CsCl-type cesium iodide by SevenNet-l3i5 (machine-learned potential) => E_f -1.63 eV/atom [lab value: formation enthalpy = -346.6 kJ/mol (298 K)]